1. HfS₈Sn₂Ti in C2/m, #12: PBEsol transverse acoustic velocity v_T in polycrystalline form 2.434 km/s, elastic-constant Debye temperature T_D 285.9 K
2. Li3PSe3S in Cm: SevenNet-0+D3(BJ) (machine-learned potential) transverse acoustic velocity v_T in polycrystalline form 1.263 km/s, elastic-constant Debye temperature T_D 154.5 K
3. LiNa2AgO2 in C2/c: PBEsol+D3 transverse acoustic velocity v_T in polycrystalline form 2.017 km/s, elastic-constant Debye temperature T_D 279.8 K
4. Co₂Ni₂PdPt₃ in Amm2, #38: PET-OMat-S (machine-learned potential) transverse acoustic velocity v_T in polycrystalline form 2.493 km/s, elastic-constant Debye temperature T_D 348.9 K
5. MgBiSbO6 in P42nm: SevenNet-l3i5 (machine-learned potential) transverse acoustic velocity v_T in polycrystalline form 3.175 km/s, elastic-constant Debye temperature T_D 453.6 K
6. GeHf₄O₁₆Si₃ in P4̄3m, #215: MACE-MPA-0+D3(BJ) (machine-learned potential) transverse acoustic velocity v_T in polycrystalline form 2.402 km/s, elastic-constant Debye temperature T_D 282.1 K
7. Ca₂O₆SSe in Pmn2₁, #31: MACE-MPA-0 (machine-learned potential) transverse acoustic velocity v_T in polycrystalline form 2.893 km/s, elastic-constant Debye temperature T_D 393.8 K
8. As₃Mg₂PSi₂ in C2, #5: PET-OMat-S (machine-learned potential) transverse acoustic velocity v_T in polycrystalline form 3.019 km/s, elastic-constant Debye temperature T_D 351.0 K